Simulation summary

| Compound | Space group | measured | Functional | Result |
|---|---|---|---|---|
| SeOF2 | Pca21, No. 29 | - | r2SCAN+rVV10 | elastic modulus c11 24.2 GPa; elastic modulus c12 7.6 GPa; elastic modulus c13 14.3 GPa; elastic modulus c22 28.8 GPa; elastic modulus c23 8.5 GPa; elastic modulus c33 27.0 GPa |
| HfCo4Ni | F-43m | - | r2SCAN | wavelength of the reflectance dip 510 nm; R_min at the reflectivity dip 55 % |
| Ta3W2Ir | P4/mmm | - | r2SCAN | interband imaginary permittivity ε″ at 0.5 eV 56; interband imaginary permittivity ε″ at 0.75 eV 62; interband imaginary permittivity ε″ at 1 eV 61; interband imaginary permittivity ε″ at 1.25 eV 45; interband imaginary permittivity ε″ at 1.5 eV 39; interband imaginary permittivity ε″ at 2 eV 29 |
| CaAl intermetallic | Cmcm, No. 63 | - | r2SCAN | formation energy -0.27 eV per atom |
| RbHoP4O12 | P21/c, No. 14 | - | r2SCAN | mean atomic volume 13.2 Å³/atom |
| calcium palladium arsenide CaPd6As4 | P-6m2, No. 187 | - | r2SCAN | CIELAB lightness L* 74; color coordinate a* 4; b* 9; CIELAB chroma C* 10 |
| hafnium gold carbide Hf3AuC2 | P63/mmc, No. 194 | - | r2SCAN | absorption cross section per unit volume of a small sphere in water from 400 to 700 nm 18 μm²/μm³; absorption cross section per unit volume of a small sphere in water from 700 to 1350 nm 6.0 μm²/μm³ |
| titanium phosphide Ti3P | I-4, No. 82 | - | r2SCAN | N(E_F) 0.62 per eV per atom |
| Co3Ni intermetallic | Cmmm, No. 65 | - | r2SCAN | mean atomic volume 10.7 Å³/atom |
| potassium protactinium telluride K2Pa2Te5 | Cmce, No. 64 | - | r2SCAN+rVV10 | occupied Te 5s band centre relative to the VBM -11.08 eV; occupation n_5p per Te atom 4.5; occupied Te 5p band centre relative to the VBM -2.70 eV |
| BaAg3Au2 intermetallic | P6/mmm, No. 191 | - | r2SCAN | interband imaginary permittivity ε″ at 0.5 eV 49; interband imaginary permittivity ε″ at 0.75 eV 24; interband imaginary permittivity ε″ at 1 eV 14; interband imaginary permittivity ε″ at 1.25 eV 12; interband imaginary permittivity ε″ at 1.5 eV 9.9; interband imaginary permittivity ε″ at 2 eV 9.0 |
| CaAgZnIn | F-43m | - | r2SCAN | interband imaginary permittivity ε″ at 0.5 eV 25; interband imaginary permittivity ε″ at 0.75 eV 26; interband imaginary permittivity ε″ at 1 eV 27; interband imaginary permittivity ε″ at 1.25 eV 38; interband imaginary permittivity ε″ at 1.5 eV 45; interband imaginary permittivity ε″ at 2 eV 14 |
| LiTiSi2O6 | C2/c | - | r2SCAN+U | fully spin-polarised energy range at the top of the valence band 2.98 eV; opposite-spin conduction band edge above the CBM 0.57 eV |
| Y2AgAl8 | P4/mmm | - | r2SCAN | shear elastic modulus 52.5 GPa; Young's modulus 129 GPa; Poisson ratio (ν) 0.23; ρ_calc 3.98 g/cm3; hydrostatic bulk modulus 79.6 GPa; elastic anisotropy (universal index) 0.20 |
| HgCd(SeCN)4 | I-4, No. 82 | - | r2SCAN | effective mass of holes in the a–b plane 9.4 m₀; hole effective mass along c 4.8 m₀ |
| SrIn2Al2 intermetallic | I4/mmm, No. 139 | - | r2SCAN | bulk modulus B_0 50 GPa |
| TaNi3Se4 | P-43m | - | r2SCAN | unscreened Drude ħω_p 1.29 eV; lowest plasmon energy 19.21 eV; solar absorptance of an opaque sample 69 %; visible light transmission (VLT) through a 10 nm film 68 %; avg. Im ε_inter for λ from 800 to 2500 nm 12 |
| Na3MgIr2O6 | C2/m | - | r2SCAN | energy above the convex hull 0.0 meV atom⁻¹; cohesive energy E_c 4.61 eV per atom; ρ_calc 7.39 g/cm3; formation energy with SOC -1.604 eV per atom |
| rubidium barium osmium oxide Rb2BaOsO6 | R-3, No. 148 | - | r2SCAN | average volume of rubidium atoms by Bader partitioning 25.2 Å3; average volume of barium atoms by Bader partitioning 23.6 Å3; average volume of osmium atoms by Bader partitioning 8.7 Å3; average volume of oxygen atoms by Bader partitioning 15.6 Å3 |
| lithium thallium iodide LiTlI4 | I-4, No. 82 | - | r2SCAN shifted to the HSE06 gap + spin-orbit coupling | calculated onset energy in excess of the band gap E_g 0.05 eV; energy at which direct absorption first reaches 10 per micrometre 2.27 eV; direct-transition absorption coefficient α(589 nm) 5.2 per μm; η_max of an ideal 0.5 μm thick solar cell (direct transitions only) 23.9 % |
| PbTaNbO6 | P-31c | - | r2SCAN + spin-orbit coupling | valence-band spin splitting Δ_v 0.00 meV; valence-band spin-splitting constant 0.00 eV Å; spin-orbit-induced spin splitting in the conduction band 0.00 meV; conduction band spin splitting parameter α_c 0.00 eV Å |
| HgTe | P3221 | HgTe (zincblende, F-43m): bulk modulus 42.3 GPa | r2SCAN+rVV10 | hydrostatic bulk modulus 26.4 GPa |
| V5Ge2Si | I4/mcm | - | r2SCAN | electric field gradient V_zz at Ge 7.59 ×10²¹ V/m²; EFG asymmetry (Ge) 0.45; Ge quadrupolar coupling magnitude 36.0 MHz; highest pure quadrupole resonance frequency of germanium 5.90 MHz; electric field gradient V_zz at Si 2.46 ×10²¹ V/m²; EFG asymmetry (Si) 0.00 |
| Sc6Ru2Al intermetallic | Immm, No. 71 | - | r2SCAN | 450 nm reflectance 52 %; 550 nm reflectance 57 %; 633 nm reflectance 58 %; 650 nm reflectance 58 % |
| Cu3Se8 | R-3 | - | r2SCAN | nearest-neighbour spacing d(Se–Se) 2.31 angstrom; NN Cu–Se separation 2.55 angstrom |
| CoRh6Ga5 intermetallic | Immm, No. 71 | - | r2SCAN | resistivity–mean free path product along the worst axis 27.1 ×10⁻¹⁶ Ω m²; degree of transport spin polarisation 46 % |
| LiCu2BP2O8(OH)2 | C2/c | - | r2SCAN+U | Cu quadrupolar coupling magnitude 98.4 MHz; highest pure quadrupole resonance frequency of copper 49.9 MHz; electric field gradient V_zz at H 3.98 ×10²¹ V/m²; EFG asymmetry (H) 0.10; H quadrupolar coupling magnitude 0.275 MHz; highest pure quadrupole resonance frequency of hydrogen 0.213 MHz |
| scandium ruthenium zinc silicide Sc2Ru5ZnSi2 | P4/mbm, No. 127 | - | r2SCAN | Zn quadrupolar coupling magnitude 3.28 MHz; highest pure quadrupole resonance frequency of zinc 0.984 MHz; electric field gradient V_zz at Si 0.88 ×10²¹ V/m²; EFG asymmetry (Si) 0.23 |
| spinel MgIn2O4 | Fd-3m | - | r2SCAN | r2SCAN band gap without spin-orbit coupling 2.60 eV |
| cesium lithium copper bromide Cs2LiCu2Br6 | C2/m, No. 12 | - | r2SCAN+U+rVV10 | occupation n_5p per Cs atom 6.0; occupied Cs 5p band centre relative to the VBM -7.14 eV; occupation n_3d per Cu atom 9.7; occupied Cu 3d band centre relative to the VBM -2.50 eV; occupation n_4p per Br atom 5.6; occupied Br 4p band centre relative to the VBM -1.93 eV |
| LaAu2InSn intermetallic | P4/nmm, No. 129 | - | r2SCAN | 450 nm reflectance 51 %; 550 nm reflectance 51 %; 633 nm reflectance 54 %; 650 nm reflectance 53 % |
| ErPdGa intermetallic | Pnma, No. 62 | - | r2SCAN | mean atomic volume 19.0 Å³/atom |